First-principles data

Ga2PdBa2(010) surface in No. 12, film thickness 8.6 Å by DFT-LDA → work function 2.21 eV
PtSSe in Cm, sheet, 1 layer by rev-vdW-DF2 (remark: doubtful) → electron affinity 4.97 eV
In4Pd3Ir in No. 123 by DFT (PBEsol) → density of states within about 0.4 eV of the Fermi level 0.345 states/eV per atom
GaY6Sb2(10-10) surface in No. 189, film thickness 21.2 Å by DFT (PBEsol) → surface energy 0.99 J/m2
Cd3ZnSe4 in No. 38 by DFT (PBEsol) → volume 27.9 Å³/atom
Ge4Si11C in Cm, neutral Si vacancy (site 3 of 11), 32-atom cell by HSE06 hybrid DFT → density of states within about 0.4 eV of the Fermi level 0.103 states/eV per atom
wurtzite AlAs(11-20) surface in No. 186, film thickness 10.0 Å by rSCAN → electron affinity 3.80 eV; vs lab value: AlAs (F-43m): electron affinity = 3.5 eV (300 K)
Hf2MnRh in P4/mmm, (110) surface, 8.9 Å film by DFT (PBEsol) → surface energy 2.37 J/m2